Calculated properties

When a neutral vacant Al site (Va$_{Al}$) in Al$_{13}$MgNaTe$_{20}$ in P1 (Al-rich) is calculated with r2SCAN+rVV10, the formation enthalpy is 1.89 eV.
We ran r²SCAN on a neutral vacant O site (Va$_{O}$) in TaSr$_2$O$_4$ in I4/mmm (O-rich) and found that its formation enthalpy is 5.43 eV.
When a neutral vacant N site (Va$_{N}$) in Zn$_3$PtMo$_6$N$_2$ in R32 (N-rich) is calculated with r²SCAN, the formation enthalpy is 1.93 eV.
We ran r2SCAN+U on a neutral O vacancy in Al2WO6 in Pbcn (O-rich) and found that its formation enthalpy is 5.51 eV.